First-principles data

- Ag2VPO6 [C2/m], +2% biaxial strain in the (010) plane: HSE06+BSE E$_{B}$ of the lowest-lying direct exciton 0.917 eV, energy of the first bright exciton 2.910 eV
- In4P2AsSb [I-4]: r2SCAN S-wave velocity of the polycrystalline material 2.384 km/s, θ$_{D}$^el 258.8 K
- Cd$_{6}$ZnS$_{7}$ [R3m]: r2SCAN-L (remark: doubtful: it includes the strain energy of another functional's geometry) ΔE$_{f}$ -0.79 eV/atom
- RhClIBr [C2]: LDA (remark: doubtful: it includes the strain energy of another functional's geometry) ΔE$_{f}$ -0.75 eV/atom